DFT results

Formula; Space group; System; Method; Remark; Result
F-43m InP containing 7.3×10²⁰ cm⁻³ of Si_In defects (3.7% of In sites); -; without spin-orbit coupling, r2SCAN+rVV10 cell size and shape kept as before doping, periodically spaced neutral dopants; r2SCAN; the same calculation in HSE06 missed its lab check; calculated energy gap change due to doping, between the band edges of host character -0.143 eV
a-In–Ga–Zn–O with cation ratio In:Ga:Zn = 2:2:1; -; O atom (bonded to 2 Ga and 1 Zn at 1.80 to 1.99 Å), non-defective cell, melt-quench realization 4; HSE06 on r2SCAN geometries; "such values missed their lab check; a learned potential made the glass"; C_Q(¹⁷O) 5.01 MHz
isolated system of one neutral zinc atom and one neutral gallium atom; -; lowest electronic state located, positive if the negative end points away from Ga; scalar-relativistic r2SCAN; -; "dipole moment at a separation of 2 Å -0.43 D; dipole moment at a separation of 2.2 Å -0.43 D; dipole moment at a separation of 2.4 Å -0.40 D"
cubic AlP; -; Al-site Y (Y_Al), best-case growth conditions for incorporation, μ_Y = -3.71 eV and μ_Al = -1.45 eV with the elemental standard states as zero; r2SCAN with HSE06 band edges; not checked against measurements; "energy of formation for net charge 0 with the electron chemical potential at the VBM 2.31 eV; midgap formation energy 2.31 eV"
Hf_Mo–V_Te complex in free-standing monolayer 2H-MoTe2; -; -; HSE06; such sites, shapes and spins missed their lab check; "overall spin moment when the charge is +1 1 μB; d(Hf–Te) to the nearest neighbour at q = +1 2.72 angstrom; q_Bader(Hf), charge state +1 1.68 e; d(Hf–Te) to the nearest neighbour at q = 0 2.75 angstrom; q_Bader(Hf), charge state 0 1.69 e; overall spin moment when the charge is -1 1 μB"
Sn substituting for Zn, with H added, near the a-Al2O3/a-InGaZn4O7 interface; -; z = 0.3 Å into amorphous InGaZn4O7, with z = 0 at interface 1; HSE06; "one site in one model; not checked against measurements"; E_B, positive when bound, relative to interstitial H 6.9 Å deep in amorphous InGaZn4O7, E_F = E_CBM of amorphous InGaZn4O7 0.46 eV
hafnon (HfO4Si); -; Si-site P (P_Si), charge 0, spin 1/2, about C2 symmetry, nucleus: Hf with 8 O at 2.11 to 2.27 Å, 3.5 Å from the atom with the most spin, mean of 2 alike; r2SCAN on HSE06 geometries; this charge is never the stable one; site spin magnetisation (Voronoi-cell integration) 0.009 electrons
hafnium–ligand bond scission Hf(HN(CH3)2)(NH)* → Hf(NH)* + HN(CH3)2* on Hf/N-terminated HfN(100); -; -; rev-vdW-DF2; the program warned about an electronic state; "transition-state Hf–N bond length for the bond being broken 2.72 angstrom; transition-state imaginary-mode wavenumber with immobile slab atoms, sign dropped 112 cm⁻¹; q_ads(TS), net Bader charge -0.11 e; E_ZPE(TS) − E_ZPE(IS) -0.03 eV"
Al_i in amorphous SiO2; -; in the 0 charge state, mean over the most stable site of each cell; r2SCAN; "not checked against measurements; a learned potential made the glass"; "formation energy in the Al-rich limit (bulk Al reference) 1.53 eV; solution energy with a gas-phase Al atom as reference -2.06 eV"
gas-phase electron–LaCl2(SH) collision process yielding the LaCl(SH)⁺ fragment ion, a neutral Cl atom and 2 free electrons; -; -; CCSD(T)//ωB97X-D3(BJ); not checked against measurements; 0 K thermochemical limit for the reaction 11.06 eV
monoclinic HfO2; P21/c; Cr on Hf's site, net spin 1 μB at charge +1 and 2 μB at charge 0; HSE06; such values missed their lab check; "lattice relaxation energy in charge state +1, starting from the relaxed structure of charge state 0 1.03 eV; Huang–Rhys S of the final charge state +1 after a vertical transition at the geometry of charge state 0 29; effective phonon energy ħΩ in charge state +1, along the +1/0 configuration coordinate 29 meV; lattice relaxation energy in charge state 0, starting from the relaxed structure of charge state +1 1.26 eV; Huang–Rhys S of the final charge state 0 after a vertical transition at the geometry of charge state +1 38; effective phonon energy ħΩ in charge state 0, along the +1/0 configuration coordinate 29 meV"
stepped Si(001)-(2×1) with nonrebonded SB steps, H-terminated except at the reaction site; -; reaction SiH2Cl2(g) → SiH2Cl* + Cl* (dissociative adsorption) at two neighbouring atoms of a step's edge (bare Si and bare Si), A = 4.73 nm² per surface cell; rev-vdW-DF2//r2SCAN+rVV10; not checked against measurements; "ΔE_ads before reaction (negative if bound) -0.35 eV; energy of the product relative to the separated reactants -2.33 eV"